1. SnVZr (I4/mmm): HSE frequency of the lowest Γ-point optical mode (negative values denote imaginary frequencies) 94.97 cm^-1
2. ordered BaSe0.75Te0.25 (Pmmm): optB88-vdW (remark: doubtful: it includes the strain energy of another functional's geometry) E_form -2.08 eV per atom
3. HgCa2O3 (R-3m): SCAN+rVV10 E_form -2.41 eV per atom
4. Au2VNb (P4/mmm), +1.5% (110) biaxial strain: HSE03 computed E_gap 0.00 eV
5. NbGaO4 (P21212): MS1 average electron effective mass 1.13 m_e
6. TaNbCo6 (Fm-3m), +3% biaxial strain in the (110) plane, other dimensions held: vdW-DF-cx computed E_gap 0.00 eV
7. ZnBaO2 (P3121), -1.2% [0001] uniaxial strain: rigid-ion Morse (force field) strain-induced change in total energy 0.445 meV atom⁻¹, σ_uniaxial (tensile > 0) -0.702 GPa
8. GaAlSrS4 (I222): mBJ (remark: doubtful) directionally averaged hole effective mass (harmonic mean) 1.071 m_e
9. Al2Ga3N4P (R3m), -1% (10-10) biaxial strain: HSE computed E_gap 0.00 eV
10. ZnHg2CdS4 (Amm2): HISS directionally averaged hole effective mass (harmonic mean) 0.338 m_e
11. Ga4SeSTe4 (P1): GAM computed E_gap 1.07 eV
12. SnMg2SiN4 (I-42m), at a pressure of 20 GPa: r²SCAN relative volume variation -9.367 %
13. In3Co4Ge (Pmmm): PBEsol+SOC net spin moment 0.25 Bohr magnetons per atom
14. WHf (P4/nmm): r²SCAN near-Fermi-level density of states (DOS, window half-width ≈ 0.2 eV) 1.217 states/eV per atom, average v_F 3.296 10⁵ m/s, Drude plasma energy ħω_p averaged over directions 5.151 eV, Drude ħω_p (ab-plane component) 5.705 eV, free-carrier plasma energy in the c direction 3.808 eV, directionally averaged resistivity–mean free path product 7.650 10⁻¹⁶ Ω m²
15. BiTaLi2O6 (R3), (0001)-plane biaxial strain: +1.5%, cell clamped out of plane: GGA-PBEsol computed E_gap 1.53 eV
16. NiRh2YB (P4/mmm), +2% [100] uniaxial strain: GGA-PBEsol near-Fermi-level density of states (DOS, window half-width ≈ 0.2 eV) 0.064 states/eV per atom, strain-induced change in total energy 4.914 meV atom⁻¹, σ_uniaxial (tensile > 0) 5.679 GPa
17. InGaSb2 (Pmm2): LDA (remark: without LO-TO splitting) highest optical phonon frequency at Γ 166 cm^-1
18. RbNiAsF6 (P3): HSE atomic volume 17.6 Å³ per atom
19. ScHBrI (R3m): rVV10 C13 9.04 GPa, C33 40.93 GPa, C44 6.84 GPa, Poisson's ratio from the Hill-averaged bulk and shear moduli 0.280
20. Ca2Sr2BaO5 (C2/m): r2SCAN+D3(BJ) (remark: doubtful: it includes the strain energy of another functional's geometry) E_form -3.04 eV per atom
21. ZnAl2S4 (P-42m): GGA-PBEsol highest phonon frequency at q = 0 for the cell used in the calculation 472.4 cm^-1
22. CaAgGa2Si (Imm2): mBEEF (remark: doubtful: it includes the strain energy of another functional's geometry) E_form -0.34 eV per atom
23. SrCsAs (P4/nmm): GGA-PBEsol frequency of the lowest Γ-point optical mode (negative values denote imaginary frequencies) 29.95 cm^-1
24. ScAgTe2 (P3m1): r²SCAN E_form -0.91 eV per atom
25. Ba3SiO5 (P-43m): GGA-PBEsol bulk modulus B_0 82 GPa
26. ordered PbSe0.5Te0.5 (P4/nmm): GGA-PBEsol E_form -0.43 eV per atom
27. Li5PS (P4/mmm): GGA-PBEsol static dielectric constant ε_0 14.5
28. CsAlS2 (C2/c): DD-r2SCANH+SOC computed smallest valence-to-conduction band gap at the same k-point 5.903 eV
29. CaSrNCl (P63mc): r²SCAN E_form -1.73 eV per atom
30. InSc7O12 (Pm): GGA-PBEsol computed smallest valence-to-conduction band gap at the same k-point 2.628 eV
31. GaIrCaSi (R3m), same cell size and shape as CaIrGaAl: GGA-PBEsol bulk resistivity at room temperature 26.0 μΩ cm
32. Zn2CdMgSe2S2 (C2): HSE computed E_gap 2.71 eV